Computed values

compound & case & functional & remark & result \\
\hline
gas-phase protolysis TiCpCl3 + CH3OH → Ti(CH3O)Cl3 + CpH & - & r2SCAN-D4//ωB97X-D3(BJ) & the same calculation in ωB97M-V missed its lab check on activation energies; part of the path wasn't followed, so the barrier may be higher & activation enthalpy at 298 K (from separated reactants, singlet path) 71.9 kJ/mol \\
gas-phase SiH3N(CH3)2 + CH3CH2OH ⟶ SiH2(N(CH3)2)(OCH2CH3) + H2 & - & PW6B95-D3(BJ)//ωB97X-D3(BJ) & the same calculation in ωB97M-V missed its lab check on activation energies & activation enthalpy at 298 K (from separated reactants, singlet path) 106.2 kJ/mol \\
MoO2I2 + SiHCl3 → MoO2(SiCl3)I + HI (silylation, gas phase) & - & r2SCAN-D4//ωB97X-D3(BJ) & not checked against measurements & activation enthalpy at 298 K (from separated reactants, singlet path) 163.2 kJ/mol \\
gas-phase CH4 activation by Pt(CH2CHCH2)2 through oxidative addition to yield PtH(CH2CHCH2)2(CH3) & - & PW6B95-D3(BJ)//ωB97X-D3(BJ) & the same calculation in ωB97M-V missed its lab check on activation energies & activation enthalpy at 298 K (from separated reactants, singlet path) 191.1 kJ/mol \\
the gas-phase abstraction Ru(C6H6)(chd) + Br → Ru(cyclo[CH2CHCHCHCHCH])(C6H6) + HBr & chd: 1,3-cyclohexadiene & PBE0-D3(BJ)//ωB97X-D3(BJ) & the same calculation in ωB97M-V missed its lab check on activation energies; the saddle lies below the separated products & activation enthalpy at 298 K (from separated reactants, doublet path) -49.5 kJ/mol \\
gas-phase silylation NbH3Cp2 + SiH4 → NbH2(SiH3)Cp2 + H2 & - & ωB97M-V//ωB97X-D3(BJ) & not checked against measurements; a lower saddle may exist & activation enthalpy at 298 K (from separated reactants, singlet path) 212.0 kJ/mol \\
gas-phase reaction Rh(CH2CHCH2)3 + CH3SH → Rh(CH2CHCH2)2(CH3S) + CH3CHCH2 & - & PW6B95-D3(BJ)//ωB97X-D3(BJ) & the same calculation in ωB97M-V missed its lab check on activation energies & activation enthalpy at 298 K (from separated reactants, singlet path) 17.3 kJ/mol \\
gas-phase reaction In(CH3)2F + HF → In(CH3)F2 + CH4 & - & PW6B95-D3(BJ)//ωB97X-D3(BJ) & the same calculation in ωB97M-V missed its lab check on activation energies & activation enthalpy at 298 K (from separated reactants, singlet path) 30.8 kJ/mol \\
the gas-phase abstraction Cu(P(CH3)3)(acac) + Cl → Cu(CH3C(O)CHC(CH2)O)(P(CH3)3) + HCl & acac: acetylacetonate & PBE0-D3(BJ)//ωB97X-D3(BJ) & the same calculation in ωB97M-V missed its lab check on activation energies; the saddle lies below the separated products & activation enthalpy at 298 K (from separated reactants, doublet path) -48.3 kJ/mol \\
the gas-phase protolysis Al(N(CH3)2)3 + CH3SH → Al(N(CH3)2)2(CH3S) + HN(CH3)2 & - & ωB97M-V//ωB97X-D3(BJ) & this method missed its lab check on activation energies & activation enthalpy at 298 K (from separated reactants, singlet path) -12.8 kJ/mol \\
abstraction SiH2I2(g) + NH2(g) → SiHI2(g) + NH3(g) & - & PBE0-D3(BJ)//ωB97X-D3(BJ) & the same calculation in ωB97M-V missed its lab check on activation energies & activation enthalpy at 298 K (from separated reactants, doublet path) -7.1 kJ/mol \\
gas-phase abstraction Sc(Me-amd)3 + OH → Sc(CH3NC(CH2)NCH3)(Me-amd)2 + H2O & Me-amd: N,N'-dimethylacetamidinate & r2SCAN-D4//ωB97X-D3(BJ) & the same calculation in ωB97M-V missed its lab check on activation energies & activation enthalpy at 298 K (from separated reactants, doublet path) -47.4 kJ/mol \\